First-principles data

Calculations on the random-alloy phase of NbSeS (No. 194) with r2SCAN+rVV10 yield a formation energy from the elements of -1.11 eV atom⁻¹.